r2SCAN meta-GGA gives B₂AsP (space group R3m) a ρ of 4.18 g cm⁻³, a ΔE vs. competing phases of 33 meV atom⁻¹ and an E_coh of 4.93 eV/atom.

r2SCAN meta-GGA gives K₂Ca(CO₃)₂ (space group P3̄m1) a total magnetic moment per atom of 0.0 μ_B/atom.